Computed values

Ru(0001), with a quarter layer of O in hcp hollows (2×2), Cl atom (bonded to 3 Ru of the surface) of reacted BCl3 (split into BCl2 (on O and Ru) and Cl (on Ru)), coverage 0.99 per nm²
functional: r2SCAN+rVV10
remark: other products may be lower
shortest adsorbate–surface Cl–Ru distance: 2.46 Å
longest adsorbate–surface Cl–Ru bond: 2.50 Å
height along the surface normal, measured from the adsorbate-free slab's topmost heavy atom: 0.7 Å